Computed values

At the r2SCAN level, Al2InSc5 in I4/mcm shows a mean Bader charge (Sc) of 1.30 e, a mean Bader charge (In) of -2.49 e and a mean Bader charge (Al) of -2.01 e.
According to r2SCAN, CaIn2Ga2 in I4/mmm has a width of hyperbolic range of 0.17 eV and a mean interband ε2 from 800 to 2500 nm of 26.
At the r2SCAN+rVV10 level, C2H10As2N2O4 in C2/c shows a shear modulus of 9.0 GPa, a Young's modulus of 23.5 GPa, a Poisson ratio of 0.30, a density of 2.38 g/cm³, a hydrostatic bulk modulus of 19.0 GPa and a universal anisotropy index of 1.1.
At the r2SCAN+U+rVV10 level, C4H14Br2N2NiO6 in P2_1/c shows a bulk modulus of 27 GPa.
According to r2SCAN shifted to the HSE06 gap + spin-orbit coupling, γ-UO3 in I4_1/amd has an onset of direct absorption at 1 per μm of 3.56 eV, a calculated onset above band gap of 0.17 eV, an onset of direct absorption at 10 per μm of 4.09 eV, a direct absorption at 589 nm of 0.00 per μm and an efficiency of an ideal solar cell 0.5 μm thick by direct absorption of 1.1 %.
At the r2SCAN+U level, Ca2NiSbO6 in P-1 shows an electrons per atom (filled shells, Ni 3d) of 8.0, a band centre from the valence band top (filled shells, Ni 3d) of -3.43 eV, an electrons per atom (filled shells, Sb 5s) of 0.7, a band centre from the valence band top (filled shells, Sb 5s) of -8.14 eV, an electrons per atom (filled shells, Sb 5p) of 1.1 and a band centre from the valence band top (filled shells, Sb 5p) of -4.74 eV.
According to r2SCAN+rVV10 shifted to the HSE06 gap, Cs2GeSe4 in C2/m has a calculated onset above band gap of 0.13 eV, an onset of direct absorption at 10 per μm of 3.23 eV, a direct absorption at 589 nm of 0.00 per μm and an efficiency of an ideal solar cell 0.5 μm thick by direct absorption of 7.8 %.
According to r2SCAN+rVV10, C12H8Cl2N2O5 in Cc has an electrons per atom (filled shells, N 2p) of 3.5, a band centre from the valence band top (filled shells, N 2p) of -6.27 eV, an electrons per atom (filled shells, Cl 3p) of 5.0 and a band centre from the valence band top (filled shells, Cl 3p) of -3.59 eV.